DFT results

Sr4Sb2N, (100) film, about 10 Å thick (on the ordered crystal's own axes), with P for the outermost Sb by DFT-PBEsol → average nearest-neighbor distance ⟨d$_{NN}$⟩ 2.771 Å, thickness t measured between outermost atomic centres 8.004 Å, distance from a substituent to the closest unsubstituted atom of the slab 3.007 Å
tetragonal Y$_3$Rh$_2$In (110) surface (space group #123), 7.2 Å film by DFT-r2SCAN → average nearest-neighbor distance ⟨d$_{NN}$⟩ 2.940 Å, separation of the film's two opposite outermost atomic planes 4.950 Å, minimum interatomic distance 2.753 Å
In2Ga3P4As (space group Cm), (010) surface, 8.0 Å film by DFT-HSE06 → average nearest-neighbor distance ⟨d$_{NN}$⟩ 2.392 Å, separation of the film's two opposite outermost atomic planes 6.808 Å, minimum interatomic distance 2.325 Å
tetragonal Au$_4$Ag$_3$Al (110) surface (space group #123), 10.5 Å film by DFT-r2SCAN → average nearest-neighbor distance ⟨d$_{NN}$⟩ 2.762 Å, separation of the film's two opposite outermost atomic planes 9.052 Å, minimum interatomic distance 2.618 Å